Computed values

Calculations on RhCu2In (Cmmm) with GGA-PBEsol yield a DOS within ~0.4 eV of E_F of 0.295 states/eV per atom.
With r²SCAN, we obtain for B₁₂SiC (R3m) a DOS within ~0.4 eV of E_F of 0.191 states/eV per atom and a highest Γ-point phonon frequency of the simulation cell of 1090 cm-1.
Calculations on HfGe (Fm3̄m) with LDA yield a DOS within ~0.4 eV of E_F of 0.270 states/eV per atom.
Calculations on CuAu (Pmma) with HSE yield a DOS within ~0.4 eV of E_F of 0.258 states/eV per atom.
With SG4, we obtain for Zr₂N (P4₂/mnm) a DOS within ~0.4 eV of E_F of 0.516 states/eV per atom.
With r²SCAN, we obtain for Ta₃P₅ (Cmcm) a DOS within ~0.4 eV of E_F of 0.504 states/eV per atom.
With rVV10, we obtain for HgGeTe (P3m1) a DOS within ~0.4 eV of E_F of 0.147 states/eV per atom.
With r²SCAN, we obtain for V5Co (P2/m) a DOS within ~0.4 eV of E_F of 1.056 states/eV per atom.
Calculations on ZrHfY₄P₆ (Cmmm) with vdW-DF2 yield a DOS within ~0.4 eV of E_F of 0.305 states/eV per atom and an excess enthalpy over a mechanical mixture of I4/mmm Y₂ZrP₃ and I4/mmm Y₂HfP₃ of -0.307 meV atom⁻¹.
With HISS, we obtain for HfMoGe (Pnma) (+1.5% uniaxial strain along [010], other dimensions held) a DOS within ~0.4 eV of E_F of 0.286 states/eV per atom, an elastic strain energy of 2.879 meV atom⁻¹ and a σ_uniaxial (tensile > 0) of 3.714 GPa.
Calculations on Ag₃CuTi₂ (P6̄m2) with optB88-vdW yield a DOS within ~0.4 eV of E_F of 0.819 states/eV per atom and an excess enthalpy over a mechanical mixture of P6/mmm TiCu₂ and P6/mmm TiAg₂ of 30.42 meV atom⁻¹.
Calculations on Ca2Zn4AlGa3 (C222) with LDA yield a DOS within ~0.4 eV of E_F of 0.334 states/eV per atom and an excess enthalpy over a mechanical mixture of I4/mmm CaZn₂Al₂ and I4/mmm CaZn₂Ga₂ of -2.189 meV atom⁻¹.
Calculations on ordered NbSe₀.₇₅S₁.₂₅ (Cm) with vdW-DF2 yield a DOS within ~0.4 eV of E_F of 0.581 states/eV per atom.
Calculations on Ga₄SrBa₃Si₄ (P6̄m2) (-2.25% uniaxial strain along [0001], other dimensions held) with r²SCAN yield a DOS within ~0.4 eV of E_F of 0.400 states/eV per atom, an elastic strain energy of 3.834 meV atom⁻¹ and a σ_uniaxial (tensile > 0) of -2.117 GPa.
Calculations on L12 Ni₃Cr (Pm3̄m) with PBEsol+SOC yield a DOS within ~0.4 eV of E_F of 1.277 states/eV per atom, a maximum local spin moment of 2.150 μB and a largest orbital moment magnitude on any atom of 0.012 μB.
With r²SCAN, we obtain for V5Mo (P2/m) a DOS within ~0.4 eV of E_F of 1.319 states/eV per atom and a highest Γ-point phonon frequency of the simulation cell of 292.5 cm-1.
Calculations on In₂ZnHfLi₂ (I4mm) with r²SCAN yield a DOS within ~0.4 eV of E_F of 0.336 states/eV per atom, a highest Γ-point phonon frequency of the simulation cell of 381.3 cm-1 and an excess enthalpy over a mechanical mixture of P4/mmm Li₂HfZn₃ and P4/mmm Li₂HfIn₃ of -3.901 meV atom⁻¹.
Calculations on Au₂LaSi₂ (Fmmm) with HSE yield a DOS within ~0.4 eV of E_F of 0.208 states/eV per atom and a highest Γ-point phonon frequency of the simulation cell of 418.1 cm-1.
Calculations on TiW₂Al (Imm2) with SOGGA yield a DOS within ~0.4 eV of E_F of 0.693 states/eV per atom.
With BLYP, we obtain for CuLiFrPo₂ (I4̄m2) a DOS within ~0.4 eV of E_F of 0.540 states/eV per atom.
Calculations on GeSi₅C₅Sn (P3m1) with GGA-PBEsol yield a DOS within ~0.4 eV of E_F of 0.127 states/eV per atom, a Hill-averaged shear modulus G_H of 75.27 GPa, a Hill-averaged Young's modulus of 195.9 GPa, a stiffness matrix element C11 of 289.2 GPa, a stiffness matrix element C12 of 73.84 GPa and a stiffness matrix element C13 of 98.99 GPa.
Calculations on Ru5CoAl6 (P4/mmm) with GGA-PBEsol yield a DOS within ~0.4 eV of E_F of 0.731 states/eV per atom.
Calculations on Cu₃AlCo₆W₂ (I4mm) with r²SCAN (remark: doubtful) yield a DOS within ~0.4 eV of E_F of 0.689 states/eV per atom, a spin polarisation of the electronic states near the Fermi level of -13.42 % and a maximum local spin moment of 1.749 μB.
With r²SCAN, we obtain for antiperovskite InSc₃N a DOS within ~0.4 eV of E_F of 0.461 states/eV per atom.